Simulation summary

Compound	System	Theory	Remark	Energy cost of releasing the etch product from the surface into the gas phase [eV]
β-ZrF4(100) with one added ZrF4 unit	reaction Zr(CF3COO)4* → Zr(CF3COO)4(g) at the added Zr atom (originally bonded to 6 F), A = 1.54 nm² per surface cell	RPBE//r2SCAN+rVV10	not checked against measurements; a state may be metastable	-0.27
(110) facet of MgF2	reaction Mg(CH3CN)* + 2 F* → Mg vacancy + MgF2(CH3CN)(g) at a top Mg atom (originally bonded to 5 F), A = 1.58 nm² per surface cell	RPBE//r2SCAN+rVV10	not checked against measurements	4.10
fivefold site on the (01-12) surface of GaF3	reaction Ga(OiPr)2* + F* → Ga vacancy + GaF(OiPr)2(g) at a top Ga atom (originally bonded to 5 F), A = 2.01 nm² per surface cell	r2SCAN+rVV10	not checked against measurements; a state may be metastable	5.04
(110) facet of ZnF2	reaction Zn(CF3COO)* + F* → Zn vacancy + ZnF(CF3COO)(g) at a top Zn atom (originally bonded to 5 F), A = 1.65 nm² per surface cell	r2SCAN+rVV10	not checked against measurements	4.55
(001) facet of SnF4	reaction Sn(OH)3* + F* → Sn vacancy + SnF(OH)3(g) at a top Sn atom (originally bonded to 6 F), A = 1.65 nm² per surface cell	ωB97M-V//r2SCAN+rVV10	not checked against measurements	5.20
fluorinated bixbyite Y2O3(111), with 3.1 F per nm²	reaction YI* + 2 F* → Y vacancy + YF2I(g) at a top Y atom (originally bonded to 3 O and 3 F), 1.94 nm² cell	rev-vdW-DF2//r2SCAN+rVV10	not checked against measurements; a state may be metastable	7.82
ZrO2(-111) (monoclinic, fluorinated surface, 18.0 F/nm²)	reaction Zr(py)2* + 4 F* → Zr vacancy + ZrF4(py)2(g) (py = pyridine) at a top Zr atom (originally bonded to 6 F; already out on the surface, 6.4 Å from its lattice site), restructured surface, 1.33 nm² supercell	rev-vdW-DF2//r2SCAN+rVV10	not checked against measurements; crowded by its periodic images; includes a rearrangement of the surface; the surface has many rebuilt forms, and lower ones may exist; the surface is metastable, as it has a lower form	3.20
alpha-PdCl2(110)	reaction PdI2* → Pd vacancy + PdI2(g) at a top Pd atom (originally bonded to 4 Cl), A = 1.55 nm² per surface cell	r2SCAN+rVV10	not checked against measurements; another spin state is close in energy	5.27
(111) facet of BaF2	reaction Ba(HCOO)2* → Ba vacancy + Ba(HCOO)2(g) at a top Ba atom (originally bonded to 7 F), A = 1.48 nm² per surface cell	rev-vdW-DF2//r2SCAN+rVV10	not checked against measurements	4.78
β-PbF2 (111) surface	reaction Pb(NMe2)2* → Pb vacancy + Pb(NMe2)2(g) at a top Pb atom (originally bonded to 7 F), A = 1.35 nm² per surface cell	ωB97M-V//r2SCAN+rVV10	not checked against measurements; may include a rearrangement of the surface; the vacancy's form may be peculiar to r2SCAN+rVV10	1.82
fluorinated rutile SnO2 (110) facet with 9.3 × 10¹⁴ F atoms/cm²	reaction Sn(Me2amd)2* + 2 F* → Sn vacancy + SnF2(Me2amd)2(g) (Me2amd = N,N'-dimethylacetamidinate) at a top Sn atom (originally bonded to 5 O and 1 F), A = 1.29 nm² per surface cell	r2SCAN+rVV10	not checked against measurements; a state may be metastable; sensitive to the slab's thickness	4.79
(010) facet of YF3	reaction Y(CO)* + 3 F* → Y vacancy + YF3(CO)(g) at a top Y atom (originally bonded to 8 F), A = 1.66 nm² per surface cell	r2SCAN+rVV10	not checked against measurements	6.48
6-coordinate surface site on α-AlF3(01-12)	reaction Al(CO)2* + 3 F* → Al vacancy + AlF3(CO)2(g) at a top Al atom (originally bonded to 6 F), A = 1.92 nm² per surface cell	RPBE//r2SCAN+rVV10	not checked against measurements; a state may be metastable	0.19
(10-10) facet of LaCl3	reaction La(OH)* + 2 Cl* → La vacancy + LaCl2(OH)(g) at a top La atom (originally bonded to 8 Cl), A = 1.96 nm² per surface cell	HSE06-D3(BJ)//r2SCAN+rVV10	not checked against measurements	5.18
ScF3(100) at its fivefold site	reaction Sc(N2H4)* + 3 F* → Sc vacancy + ScF3(N2H4)(g) at a top Sc atom (originally bonded to 5 F), 1.62 nm² cell	r2SCAN+rVV10	not checked against measurements; includes a rearrangement of the surface; the vacancy's form may be peculiar to r2SCAN+rVV10	5.93
CuCl2(001)	reaction Cu(SCH3)2* → Cu vacancy + Cu(SCH3)2(g) at a top Cu atom (originally bonded to 4 Cl), 1.67 nm² cell	r2SCAN+rVV10	not checked against measurements; a lower magnetic state may exist	4.07
β-ZrF4 (100) surface	reaction Zr(CH3COO)2* + 2 F* → Zr vacancy + ZrF2(CH3COO)2(g) at a top Zr atom (originally bonded to 6 F), A = 1.54 nm² per surface cell	rev-vdW-DF2//r2SCAN+rVV10	not checked against measurements	3.63
chlorinated m-HfO2(-111) with 9.2 Cl/nm²	reaction Hf(dmae)3* + Cl* → Hf vacancy + HfCl(dmae)3(g) (dmae = 2-dimethylaminoethoxide) at a top Hf atom (originally bonded to 4 O and 3 Cl), A = 1.31 nm² per surface cell	r2SCAN+rVV10	not checked against measurements; includes the strain of a crowded layer; may include a rearrangement of the surface	2.32
NiF2(110)	reaction NiI2* → Ni vacancy + NiI2(g) at a top Ni atom (originally bonded to 5 F), 1.20 nm² cell	RPBE//r2SCAN+rVV10	not checked against measurements	0.83
δ-ZnCl2(100)	reaction Zn(PEt3)2* + 2 Cl* → Zn vacancy + ZnCl2(PEt3)2(g) at a top Zn atom (originally bonded to 4 Cl), 1.82 nm² cell	HSE06-D3(BJ)//r2SCAN+rVV10	not checked against measurements	2.44
(10-14) facet of NiCl2	reaction Ni(acnac)2* → Ni vacancy + Ni(acnac)2(g) (acnac = 4-iminopent-2-en-2-olate) at a top Ni atom (originally bonded to 5 Cl), A = 1.44 nm² per surface cell	RPBE//r2SCAN+rVV10	not checked against measurements	-1.01
(111) facet of CaF2	reaction Ca(OCH3)2* → Ca vacancy + Ca(OCH3)2(g) at a top Ca atom (originally bonded to 7 F), A = 1.52 nm² per surface cell	RPBE//r2SCAN+rVV10	not checked against measurements	4.30
Fe(110) with one atom added on the surface	reaction Fe(hfac)2* → Fe(hfac)2(g) at the added Fe atom (originally bonded to 4 Fe), A = 1.44 nm² per surface cell	RPBE//r2SCAN+rVV10	not checked against measurements; crowded by its periodic images	0.58
fluorinated α-Al2O3(0001), with 10.2 F per nm²	reaction Al(SCH3)3* → Al vacancy + Al(SCH3)3(g) at a top Al atom (originally bonded to 3 F and 3 O), in a rebuilt form of the surface, 1.37 nm² cell	rev-vdW-DF2//r2SCAN+rVV10	not checked against measurements; a state may be metastable; the surface has many rebuilt forms, and lower ones may exist	5.18